Crystal  Symmetry  System  Functional  Remark  Result  experimental value
H⁻ production by DEA to gas-phase MoO2HCl with MoO2Cl as the neutral fragment  -  -  PBE0-D3(BJ)//ωB97X-D3(BJ)  not checked against measurements  thermodynamic threshold energy at 0 K 2.28 eV  -
Ti_Ru at the Σ5 (310)[001] STGB of CsCl-type RuAl  -  one impurity atom per 0.84 nm²  r²SCAN  not checked against measurements  change in Griffith work of interfacial separation per solute atom (Rice-Wang, negative if embrittling), solute at the energetically preferred site on either fracture surface -0.61 eV; solute-induced change in work of separation, with the solute at its most stable site on either fracture surface -0.12 J/m^2; E_seg^FS (substitutional in bulk RuAl → lowest-energy site on either fracture surface, negative = bound) -2.11 eV  -
rhombohedral (R3m) InGaZnO4 in which 6.25% of the Ga is replaced by Ge ([Ge] = 7.7×10²⁰ cm⁻³)  -  crystal with separate Ga and Zn layers, neutral dopants in a periodic supercell, undoped r2SCAN lattice parameters, without SOC  LAK on r2SCAN geometries  the same calculation in HSE06 missed its lab check  increase in the optical gap ΔE_g,opt (undoped host, rigid bands, equal electron density) 0.979 eV; Drude effective mass of the dopant-free host with as many conduction electrons, modelled with rigid bands 0.394 m0; bare plasma frequency ω_p of the pristine host under rigid-band n-type doping to the same carrier density 1.64 eV  -
alpha-quartz SiO2  -  complex formed by Ge on the Si site and an O interstitial, spin-1/2 center with charge +1 and roughly C1 symmetry  HSE  -  sum of Ge atomic spin populations 0.00 electrons; sum of O atomic spin populations 1.00 electrons; sum of Si atomic spin populations 0.00 electrons  -
forward step Ni(CH3N(CH2)CH2CH2N(CH3)CH3)* → Ni* + CH3N(CH2)CH2CH2N(CH3)CH3* on the mixed Ni/Si-terminated NiSi(111) surface  -  -  harmonic transition-state theory on optB88-vdW//rev-vdW-DF2  the same calculation in rev-vdW-DF2 missed its lab check on barriers; the surface itself rearranges  log10 k_fwd (s⁻¹) at 200 °C 3.7; log10 k_fwd (s⁻¹) at 300 °C 5.3; log10 k_fwd (s⁻¹) at 400 °C 6.3  -
Si4O5N2 (amorphous)  -  reaction Si-O + HF → Si-F + H-O of one molecule with one Si-O bond, in the TS for cleavage of one 1.64 Å bond selected for a low saddle-point energy, between the attacked Si (bonded to 3 O, 1 N) and the leaving O (bonded to 2 Si, bond angle 94°)  r2SCAN+rVV10  a learned potential made the glass  QTAIM charge of the attacked Si center 3.21 e; Bader effective charge of the departing O atom -1.56 e; Bader effective charge of the F atom originating from the molecule -0.79 e; AIM charge on the hydrogen atom being transferred 0.69 e  -
interstitial Ag in amorphous As2Se3  -  charge state q = -1, electron chemical potential at midgap, average over the cells' most stable sites  PBEsol on r2SCAN geometries  not checked against measurements; a learned potential made the glass; the guest binds to a flaw of the glass in some cells  E_sol (ref. bulk Ag) -0.12 eV; E_sol (ref. free Ag atom) -3.21 eV  -
amorphous Al2O3 film on amorphous InGaZnO4  -  In atom (bonded to 6 O at 2.07 to 2.36 Å; 2.8 Å from the defect's centre; 0.5 Å into the amorphous Al2O3 from the interface) at an O vacancy with added N (charge +3; spin moment 2 μB; 2.2 Å into the amorphous Al2O3 from the interface) in a stack  HSE  one small model of the interface; includes a wider rearrangement of the stack; atoms move off their sites  IAO-derived net atomic charge q(In) in the ground state 1.31 e  -
adsorbed SiOC(CH3)(CHC(CH3)(O)) on Rh(111)  -  -  rev-vdW-DF2  -  smallest bond length between C of the adsorbate and Rh of the surface 2.18 Å; smallest bond length between O of the adsorbate and Rh of the surface 2.06 Å; smallest bond length between Si of the adsorbate and Rh of the surface 2.26 Å; longest intra-adsorbate C-C bond length 1.51 Å; longest carbon-oxygen bond length in the adsorbate 1.42 Å; intramolecular O–Si bond length of the adsorbed species 1.69 Å  -
AlN(10-10) surface with each top-layer Al capped by one NH2 and each top-layer N by one H  -  band of the rock of NH2 bonded to Al (mixed with the Al-N stretch of NH2 bonded to Al; motion of the slab's own bonds; 4 modes per cell) at the reacting site before the step N-H* + Hf(NEtMe)4 → N-Hf(NEtMe)3* + HNEtMe, 0.9 nm² surface cell  r2SCAN+rVV10  not checked against measurements; less sure, as it couples to atoms that were held  IR intensity per cell with the field normal to the surface 71 km/mol  -
a-GaZnO (Ga:Zn = 1:2)  -  Zn atom (neighbours O at 1.90, 1.95, 2.02 and 2.08 Å; nearest metal Zn at 2.99 Å; 4.97 Å from the defect) at an O vacancy (charge +1; the missing O was bonded to 2 Ga and 2 Zn; nearest metals Ga at 1.7 Å, Zn at 2.4 Å, Zn at 2.7 Å, Ga at 2.9 Å and Zn at 3.3 Å)  LAK on r2SCAN geometries  not checked against measurements; a learned potential made the glass; it may ionize in a larger cell; the isotropic part lacks core polarization; this form is never the stable one in HSE06  ⁶⁷Zn isotropic hyperfine parameter A_iso 3.9 MHz; smallest-magnitude principal component of the zinc-67 hyperfine interaction 3.6 MHz; intermediate-magnitude principal value of the ⁶⁷Zn hyperfine tensor 3.8 MHz; largest-magnitude ⁶⁷Zn A-tensor principal component 4.3 MHz  -
Si(SiH3)F2-SiH3 + HO2⁻ (aqueous Si–Si cleavage, O–O bond retained, Si cluster model)  -  explicit solvation by 3 further H2O, 1 mol dm⁻³ etchant, by an associative mechanism  LC-ωPBE-D3(BJ)/SMD//B3LYP-D4  this method missed its lab check  ΔG_RC relative to isolated reactants (T = 25 °C) 20.3 kJ/mol; free energy of the adduct intermediate relative to the isolated reactants at 25 °C -42.5 kJ/mol; Gibbs energy of the second transition state relative to the separated reactants (Si-O forms, Si-Si breaks and H transfer, 25 °C) 26.7 kJ/mol; G_rel of the product complex (25 °C, reference: infinitely separated reactants) -140.3 kJ/mol  -
the gas-phase dissociation AlCl2(NiPr2) → AlCl(NiPr2) + Cl  -  -  ωB97M-V//ωB97X-D3(BJ)  not checked against measurements  energy required to break the bond at T = 0 K 5.21 eV  -
a-InGaZnO4 at a low density of 5.53 g/cm³  -  Zn atom (bonded to 3 O; to 4 O without the defect; 1.80 Å from the defect) at an O vacancy (charge +2; the missing O was bonded to 1 In, 1 Ga and 1 Zn; nearest metals Ga at 1.8 Å, Zn at 1.8 Å, In at 2.2 Å, Zn at 2.8 Å and Zn at 3.3 Å)  r²SCAN  such values missed their lab check; a learned potential made the glass  C_Q (e²qQ/h) of ⁶⁷Zn 55.6 MHz; electric field gradient asymmetry parameter 0.18  -
aqueous P2O7⁴⁻  -  singlet; ligand, in any protonation state: pyrophosphate  ωB97M-V/SMD//B3LYP-D4 with 12 explicit outer waters  -  mean sum of IAO partial charges on the outer water molecules -1.11 e  -
the aqueous cleavage of the Si-N bond of Si(NH2)2(OH)-NHSiH3 (a cluster model of silicon nitride) by water (helped by H2PO4⁻)  -  3 further explicit waters, etchant at 1 mol/L, associative path  ωB97M-V/C-PCM//B3LYP-D4  this method missed its lab check  Gibbs energy of the seventh transition state relative to the separated reactants (H transfer, 25 °C) 9.1 kJ/mol; ΔG(INT7) vs. separated reactants (adduct, 25 °C) -5.0 kJ/mol; Gibbs energy of the eighth transition state relative to the separated reactants (Si-N breaks, 25 °C) 6.3 kJ/mol; G_rel of the product complex (25 °C, reference: infinitely separated reactants) -38.0 kJ/mol  -
Ta  Im-3m, No. 229  substitutional Li  LAK + defect scattering theory  -  specific residual resistivity (dilute limit) 5.36 μΩ cm per at.%  -
TiN  Fm-3m, No. 225  (100) facet, 16.9 Å slab model cleaved across an interlayer gap of 2.12 Å, relaxed with (1×1) periodicity, each face ending in Ti and N atoms  r²SCAN  -  WF 2.8 eV  TiN (Fm-3m): work function 3.75 eV
reaction AlH2(N(CH3)2)* → AlH2* + N(CH3)2* on Al-terminated θ-CuAl2(001)  -  -  harmonic transition-state theory on RPBE//rev-vdW-DF2  -  log10 k_fwd (s⁻¹) at 200 °C 5.4; log10 k_fwd (s⁻¹) at 300 °C 6.9; log10 k_fwd (s⁻¹) at 400 °C 7.9; log10 of the reverse reaction rate per site in s⁻¹ at unit coverages and 300 °C 9.9; base-10 logarithm of the reactive sticking coefficient at 300 °C -0.1  -
Al0.25Ga0.75N/GaN(0001) with the Al0.25Ga0.75N coherently strained to the substrate  -  Al atom (bonded to 3 N at 1.88 to 1.89 Å; 1.9 Å from the defect's centre; 1.0 Å into the Al0.25Ga0.75N from the interface at the N face (000-1) of GaN) at an N vacancy (charge 0; spin moment 1 μB; 0.9 Å into the GaN from the interface at the N face (000-1) of GaN) in a stack  PBEsol ΔSCF on HSE06 geometries  atoms' shifts narrowly missed their lab check; one small model of the interface; the alloy is an ordered stand-in; includes a move of the unpaired electrons, which photoemission may not show; the frozen core made Al's shifts 12% off in test molecules  final-state contribution to the Al 2p core-level shift relative to the same atom without the defect -0.63 eV  -
freestanding (001)-oriented tetragonal HfO2 (P42/nmc) thin film with a thickness of 6 cation layers  -  H2O adsorbed on both surfaces at 2 per 25 Å² each, indexed to lattice parameters 3.6, 3.6 and 5.2 Å  LDA on r2SCAN+rVV10 geometries  the same calculation in r2SCAN+rVV10 missed its lab check; the film left that phase as it relaxed, and what it became depends on the search  reaction energy per H2O taken up by the bare film (negative if exothermic) -2.010 eV  -
elementary step CCHCH2O* + * → CCHCHO* + H* on Co(0001)  -  -  harmonic transition-state theory on RPBE//rev-vdW-DF2  -  log10 k_fwd (s⁻¹) at 200 °C 5.3; log10 k_fwd (s⁻¹) at 300 °C 6.7; log10 k_fwd (s⁻¹) at 400 °C 7.7; log10 of the reverse reaction rate per site in s⁻¹ at unit coverages and 300 °C 2.2  -
Cr–Hg pair (neutral atoms, isolated)  -  lowest-energy electronic solution found, head-on encounter, energy as E_CM  scalar-relativistic PBE0  not checked against measurements  r_min(E = 1000 eV) 0.651 Å; r_min(E = 3000 eV) 0.4681 Å  -
H_i in a-In-Ga-Zn-O (In:Ga:Zn = 4:1:1)  -  mean over samples  HSE06 + transition-state theory with r2SCAN prefactors  a learned potential made the glass; the activation energy is too high, to judge by measurements  defect diffusivity at 100 °C in charge state +1, as log10(D in cm²/s) -19.5; defect diffusivity at 200 °C in charge state +1, as log10(D in cm²/s) -15.6; defect diffusivity at 300 °C in charge state +1, as log10(D in cm²/s) -13.1; defect diffusivity at 400 °C in charge state +1, as log10(D in cm²/s) -11.3  -
a-InGaO (In:Ga = 1:1)  -  In atom (neighbours O at 2.05, 2.09, 2.16, 2.22 and 2.23 Å; nearest metal In at 3.29 Å; 1.92 Å from the defect) at an O vacancy (charge +2; the missing O was bonded to 3 In; nearest metals In at 1.9 Å, In at 2.3 Å, In at 2.4 Å, In at 3.1 Å and Ga at 3.2 Å)  LAK on r2SCAN geometries  such values missed their lab check, which had only other elements; a learned potential made the glass  ¹¹⁵In NMR quadrupolar coupling parameter C_Q 96 MHz; electric field gradient asymmetry parameter 0.78  -
4H-SiC(0001) surface with each outermost Si atom capped by a single H  -  reaction Si-H* + SiMe3(NMe2) → Si-SiMe3* + HNMe2 (SiMe3(NMe2) = (dimethylamino)trimethylsilane), 0.98 nm² supercell, gas pressure 10 Pa  transition-state theory on HSE06-D3(BJ)//r2SCAN+rVV10  r2SCAN+rVV10 missed its lab check on sticking probabilities; on the hexagonally stacked one of this polytype's two terraces  log10 of the site-normalized net reaction rate in s⁻¹ at 150 °C, with competing channels neglected -31.0; log10 of the site-normalized net reaction rate in s⁻¹ at 250 °C, with competing channels neglected -25.5; log10 of the site-normalized net reaction rate in s⁻¹ at 350 °C, with competing channels neglected -21.8; log10 of the site-normalized net reaction rate in s⁻¹ at 450 °C, with competing channels neglected -19.2  -
gaseous [Ga(SH)3]2  -  -  PBE0-D3(BJ)  -  shortest Ga-S bond length (center to ligand) 2.201 Å; maximum Ga-S distance between the central atom and its ligands 2.409 Å; q_IAO of the central Ga 0.47 e; QTAIM atomic charge q(Ga) at the central atom 1.33 e; M···M distance (M = central atom) 3.176 Å  -
reaction PhEt* + O* → cyclo[C(CHCH3)CHCHCHCHCH]* + OH* on Ru(10-11)  -  PhEt: ethylbenzene  harmonic transition-state theory on optB88-vdW//rev-vdW-DF2  the same calculation in rev-vdW-DF2 missed its lab check on barriers  lg(k_f/s⁻¹) at 200 °C, site-normalised, unit coverages 0.4; lg(k_f/s⁻¹) at 300 °C, site-normalised, unit coverages 2.7; lg(k_f/s⁻¹) at 400 °C, site-normalised, unit coverages 4.3; log10 of the reverse reaction rate per site in s⁻¹ at unit coverages and 300 °C 1.9  -
gaseous Si(O)H2  -  name: dihydridooxosilicon  ωB97M-V//ωB97X-D3(BJ)  the ion is at best metastable  energy of the relaxed cation relative to the cation at the neutral geometry -0.32 eV  -
bare Ru(0001) versus amorphous SiO2 with 4.1 OH per nm²  -  initial uptake of (1-ethyl-1,4-cyclohexadiene)(ethylbenzene)ruthenium after the inhibitor aniline (100 Pa; a full layer wherever it stays), precursor at 10 Pa  transition-state theory on rev-vdW-DF2//r2SCAN+rVV10 (no better than guessing on published processes)  this method missed its lab check on sticking probabilities; first steps on ideal surfaces, not a film's selectivity; one patch of a glass that a learned potential made; the limits are for a further step that takes 1 s or no time; the reference surface relaxed to a lower form; the slab has a lower form; this approach missed its lab check on selectivity; uptake on Ru(0001) is rough; uptake on SiO2 is rough  lower limit of log_10[R_uptake(Ru(0001))/R_uptake(SiO2)] at 150 °C -12.4; lower limit of log_10[R_uptake(Ru(0001))/R_uptake(SiO2)] at 250 °C -9.8; lower limit of log_10[R_uptake(Ru(0001))/R_uptake(SiO2)] at 350 °C -7.9; log10(uptake rate on Ru(0001) / uptake rate on SiO2) at 150 °C, upper limit -6.3; log10(uptake rate on Ru(0001) / uptake rate on SiO2) at 250 °C, upper limit -2.0; log10(uptake rate on Ru(0001) / uptake rate on SiO2) at 350 °C, upper limit -0.7  -
dissociation of adsorbed Al(CH3CH(CH2)CH3)Cl2 into adsorbed Al(CH3CH(CH2)CH3)Cl and Cl on Al/Ni-terminated NiAl(110)  -  -  rev-vdW-DF2  this method puts whole depositions too far uphill  ΔE_rxn (species adsorbed separately) 0.36 eV  -
amorphous Hf0.5Zr0.5O2 film on amorphous SiO2  -  O atom (bonded to 2 Si at 1.57 Å with an angle of 172°; 6.0 Å into the amorphous SiO2 from the interface) in a stack  HSE06 ΔSCF  atoms' shifts narrowly missed their lab check; one small model of the interface; includes this model's interface dipole  O 1s core-electron binding energy shift (ΔCEBE), with the a-Hf0.5Zr0.5O2 interior average set to zero 1.73 eV  -